Simulation summary

Formula; Case; Method; Remark; Result
hydroxylated α-cristobalite SiO2(101) (single silanols, 4.9 OH/nm²); reaction O-H* + GeCl4 + NH3 → O-GeCl3* + NH3·HCl (first ligand exchange), 1.63 nm² cell; rev-vdW-DF2//r2SCAN+rVV10; not checked against measurements; "binding energy of both co-adsorbed molecules before reaction, negative if bound -1.17 eV; relative energy of the adsorbed product state before desorption (separated reactants = 0) -1.58 eV"
NH2/NH-terminated β-Si3N4(0001) (6.0 and 6.0 nm⁻², respectively); "reaction N-GaMe2* + NH3 + NH3 → N-GaMe(NH2)* + CH4 + NH3 (co-reactant's ligand exchange; following N-H* + GaMe3 → N-GaMe2* + CH4; the grafted Ga is bonded to one N and one NH2 of the surface), 1.50 nm² cell"; rev-vdW-DF2//r2SCAN+rVV10; not checked against measurements; "binding energy of both co-adsorbed molecules before reaction, negative if bound -0.80 eV; E(separated products) − E(separated reactants) at the best site found -0.85 eV; relative energy of the adsorbed product state before desorption (separated reactants = 0) -0.98 eV"